Computed values

Compound  Space group  Case  Method  Remark  ⁸⁹Y principal hyperfine coupling constant (smallest in magnitude) [MHz]  ⁸⁹Y principal hyperfine coupling constant (intermediate in magnitude) [MHz]  Largest-magnitude principal component of A(⁸⁹Y) [MHz]
cubic Y<sub>2</sub>O<sub>3</sub>  -  Zr-Si pair (Zr<sub>Y</sub>–Si<sub>Y</sub>), charge +1, spin 1/2, on the Y site with 6 O at a mean 2.28 Å and the Y site with 6 O at a mean 2.28 Å, about C1 symmetry, nucleus: Y with 6 O at 2.21 to 2.66 Å, 3.98 Å from the atom with the most spin  DFT-HSE06  hardly checked against measurements for such a metal; this charge is never the stable one; the isotropic part lacks core polarization  -29.8  -30.6  -39.4
ordered Hf<sub>0.5</sub>Zr<sub>0.5</sub>O<sub>2</sub>  Pc  Y-F pair (Y<sub>Zr</sub>–F<sub>O</sub>), polar orthorhombic phase, Hf and Zr in alternate (001) planes, charge +1, spin 1/2, on the O site with 1 Hf and 2 Zr at a mean 2.11 Å, about C1 symmetry, nucleus: Y with 1 F at 2.20 Å and 6 O at 2.20 to 2.37 Å, part of the defect, 2.37 Å from the atom with the most spin  DFT-HSE06  a lower, rearranged state exists; the isotropic part lacks core polarization  0.54  2.12  2.23
zinc-blende Si<sub>0.5</sub>Ge<sub>0.5</sub>  F-43m  substitutional Y on the Si site (Y<sub>Si</sub>), an ordered alloy, charge 0, spin 1/2, about Cs symmetry, nucleus: Y with 4 Ge at 2.73 to 2.82 Å and 1 Si at 3.33 Å, part of the defect, 2.82 Å from the atom with the most spin  DFT-HSE06  sensitive to the k-mesh; rough, as it's sensitive to the k-mesh; the isotropic part lacks core polarization  1.44  2.78  -16.3
w-AlN  -  vacancy-Y pair (V<sub>N</sub>–Y<sub>Al</sub>), charge 0, spin 1/2, about Cs symmetry, nucleus: Y with 4 N at 2.16 to 2.85 Å, part of the defect and with the most spin  DFT-HSE06  hardly checked against measurements for such a metal; the orbital term is left out, and may be large; the isotropic part lacks core polarization  -3.46  4.03  -19.3